Computed values

formula & symmetry & system & theory & remark & result \\
\hline
Ru2NbTi & Fm-3m, No. 225 & - & SevenNet-l3i5 (machine-learned potential) & - & volume per atom 15.5 Å3/atom \\
SnSiO4 & Cmmm, No. 65 & (010) slab, thickness t = 9.8 Å & GGA-PBEsol & - & electron affinity (EA) 5.85 eV \\
Ga3InAs2Sb2 & Fmm2, No. 42 & - & r²SCAN & - & volume per atom 27.1 Å3/atom \\
PtTiSe4 & P-3m1, No. 164 & neutral Ti vacancy defect (VTi), 24-atom cell, μi = μi(pure element) & optB88-vdW & - & defect formation enthalpy ΔHf 5.26 eV \\
Sc2CS & P3m1, No. 156 & (11-20) slab, thickness t = 5.7 Å & WC & - & electron affinity (EA) 2.47 eV \\
AgPb4 & Ccce & - & SevenNet-l3i5 (machine-learned potential) & doubtful: it relaxed to a cell whose proportions differ from the given one's by over 8% & volume per atom 29.7 Å3/atom \\
Al2PAs & R3m, No. 160 & neutral Al vacancy defect (VAl) (next to 4 P), 32-atom cell, μi = μi(pure element) & PET-OMat-S (machine-learned potential) & doubtful: the cell, or its vacuum, may be too small for this result & defect formation enthalpy ΔHf 3.67 eV \\
TiHfN2 & P4/mmm, No. 123 & P substituting for N (PN) (next to 2 Hf and 4 Ti), P doping level: 12.5% & r²SCAN & - & density of states N(E) averaged over approximately EF ± 0.4 eV 0.279 states/eV per atom \\
Pb2Cs2Br3Cl3 & Fmmm, No. 69 & - & PET-OMAD-S+D3(BJ) (machine-learned potential) & - & G_VRH 8.76 GPa; E_Hill 23.46 GPa; ω_max(Γ) of the simulation cell 259.3 cm^-1 \\
In6Sn & C2/m & (110) surface, 9.7 Å film & GGA-PBE & doubtful: it includes the strain energy of another functional's geometry & γ_surf 0.32 J m⁻² \\
Mo6IrCu & P4/mmm & neutral Mo vacancy (next to 4 Ir and 8 Mo), 32-atom cell & GGA-PBE & - & average outward movement of the atoms coordinating the defect site -0.032 angstrom; largest displacement magnitude among host-lattice atoms 0.058 angstrom \\
BiSn & Cmce, No. 64 & (001) slab, thickness t = 13.0 Å & GGA-PBE & - & work function φ 3.89 eV \\